Formula	Space group	Case	Theory	Remark	Result
Cu5Sn2S7	C2, monoclinic	(001)-oriented surface, half a plane of Cu termination above S	r²SCAN	-	isotropic surface stress f (tensile positive) -0.2 N/m
Cd3BeS4	I-42m, tetragonal	sulfur-site nitrogen	r2SCAN with HSE06 band edges	-	ε(+2/+1) − E_v 0.27 eV; E_c − ε(+2/+1) 2.43 eV; ε(+1/−1) − E_v 0.84 eV; E_c − ε(+1/−1) 1.86 eV
double perovskite Ca2CoTeO6	-	(11-2)-oriented surface, 0.5 O (out of 2 O) termination above half a plane of CoTe, 1.5 O (out of 2 O) and O	r2SCAN+U	-	sphere-integrated magnetisation of the outermost cobalt atoms 2.68 μB
(Nb0.75Bi0.25)2O5	C2/c, monoclinic	chemically disordered alloy	HSE06	-	calculated energy band gap 2.40 eV
columbite-type ZnV2O6	-	oxygen-site chlorine, site 8d at 0.08 0.12 0.6	r2SCAN with HSE06 band edges	-	PL band width W(300 K) for hole capture by the 0 state 0.53 eV
rhombohedral Al4C3	R-3m	C vacancy, site 6c at 0 0 0.22, in the growth that favours it most	r2SCAN with HSE06 band edges	further charges may be stable	charge-state +2 formation energy (E_F at the VB maximum) -0.51 eV; charge-state +1 formation energy (E_F at the VB maximum) 1.06 eV; charge-state 0 formation energy (E_F at the VB maximum) 3.02 eV; charge-state -1 formation energy (E_F at the VB maximum) 5.34 eV; charge-state -2 formation energy (E_F at the VB maximum) 8.06 eV
D022 NbAl3	I4/mmm, tetragonal	neutral vacant aluminum site, site 2b at 0 0 0.5, Al-rich	r²SCAN	-	E_f 2.48 eV
CsBiGeS4	P21/c, monoclinic	(001)-oriented surface, Cs termination above S, from the bulk band edges	HSE06	-	electron affinity (EA) 1.71 eV
CaPtIn	Pnma, orthorhombic	(210)-oriented surface, Pt termination above Ca	r²SCAN	-	out-of-plane displacement of outer platinum atoms (positive away from the slab centre) -0.36 Å
trigonal ZrMo2O8	P-31c, trigonal	(0001)-oriented surface, 3 O termination above 3 Mo	r2SCAN+rVV10	-	surface energy γ 0.26 J/m2
Ba9La2S12	C2/m, monoclinic	(101)-oriented surface, 2 S termination above Ba9La2S8	r2SCAN+rVV10	-	energy of occupied surface states above the valence band maximum 0.29 eV; isotropic surface stress f (tensile positive) 0.7 N/m
ordered CuAlSe1.5S0.5	C2, monoclinic	(001)-oriented surface, Se termination above Al, from the bulk band edges	HSE06	-	E_vac − E_VBM 6.07 eV
α-quartz SiO2	P3221, trigonal	pair made of silicon-site magnesium and oxygen-site sulfur	HSE06	Mg_Si–S_O(+3) has rearranged away from the named sites; Mg_Si–S_O(+3) may not be converged; the host may rearrange around Mg_Si–S_O(+3); the host may rearrange around Mg_Si(+1); a lower state of Mg_Si(+1) may be missing; S_O(+2) may not be converged; the host may rearrange around S_O(+2)	association energy (p-type limit, E_F = E_v, energy cost of separating the pair) 7.17 eV
ZrO2	P21/c, monoclinic	Va(Zr)-mediated Nb(Zr) diffusion, monoclinic, -3 charge state	HSE06	-	migration energy along [0 0 1] 3.18 eV; highest TS energy among impurity hops 3.18 eV
CoRu7	P-6m2, hexagonal	(10-11)-oriented surface, 2 Ru termination above 2 Ru and CoRu and, on the other side, 2 Ru termination above CoRu	r²SCAN	-	mean surface excess energy per unit area 3.20 J/m2; average isotropic surface stress (positive = tensile) 3.6 N/m
Ni3Se4O10Cl2	C2/m, monoclinic	(021)-oriented surface, O (out of SeO) termination above Se (out of SeO) and NiO2Cl	r2SCAN+U	-	surface energy γ 0.24 J/m2
Cd4BeS5	I-4, tetragonal	cadmium-site lithium, in the growth that favours it most	r2SCAN with HSE06 band edges	further charges may be stable	charge-state +1 formation energy (E_F at the VB maximum) 0.79 eV; charge-state -1 formation energy (E_F at the VB maximum) 1.54 eV
La2O2(O2)	C2/m, monoclinic	neutral vacant lanthanum site, La-rich	r²SCAN	-	E_f 13.12 eV
Ge	-	bismuth-vacancy complex	r²SCAN	-	ε(−1/−2) − E_v 0.24 eV
Sm(IO3)3·2H2O	P-1, triclinic	(010)-oriented surface, half a plane of O termination above half a plane of H, O, 2 H, half a plane of O and IO, from the bulk band edges	r2SCAN+rVV10	4f levels left out	electron affinity (EA) 3.87 eV
Ca2SnGe2	P4/mbm, tetragonal	neutral vacant germanium site, Ge-rich	r²SCAN	-	defect formation energy without geometry optimisation 0.82 eV
AgInTe2	I-42d, tetragonal	indium-site tin	DD-RSH-CAM	-	ε(+1/0) − E_v 1.02 eV; E_c − ε(+1/0) 0.24 eV
NaHgPO4	Cmcm	(010) surface, ending in half a plane of O over Hg, from the bulk band edges	r²SCAN	-	electron affinity (EA) 4.85 eV
Mg2CdTeSe2	Cmc21, orthorhombic	(310)-oriented surface, MgCdTeSe termination above MgSe, from the bulk band edges	r2SCAN+rVV10	-	E_vac − E_VBM 6.27 eV
YInTeSe	R3m, rhombohedral	(11-20)-oriented surface, YInTeSe termination above YInTeSe	r2SCAN+rVV10	-	isotropic surface stress f (tensile positive) 0.4 N/m
Ba3Au2	R-3, rhombohedral	(10-10)-oriented surface, Ba2Au termination above Au	r²SCAN	-	isotropic surface stress f (tensile positive) 0.3 N/m
Sn(S0.628O0.372)2	P-3m1, trigonal	chemically disordered alloy	HSE06	The cell didn't keep the structure that is given, since its atoms lie 0.36 Å (rms) from their sites, so its values are those of a distorted form	calculated energy band gap 2.75 eV
baddeleyite-type HfO2	-	pair made of oxygen-site fluorine and a vacant hafnium site	HSE06	-	net spin magnetic moment m_s at defect charge -3 0 μB
CsYP2O7	P21/c, monoclinic	(010)-oriented surface, O termination above O, from the bulk band edges	r²SCAN	-	electron affinity (EA) 0.12 eV
Pd7Se2	P21/c, monoclinic	(10-4)-oriented surface, Se termination above 2 Pd	r²SCAN	-	out-of-plane displacement of outer selenium atoms (positive away from the slab centre) 0.45 Å
wolframite-type InVO4	P2/c	O vacancy, site 4g at 0.29 0.4 0.04	r2SCAN with HSE06 band edges	further charges may be stable	PL band width W(300 K) for hole capture by the +1 state 0.57 eV
Pt7Zn12	Pbam, orthorhombic	(010)-oriented surface, PtZn termination above Zn	r²SCAN	-	isotropic surface stress f (tensile positive) 0.4 N/m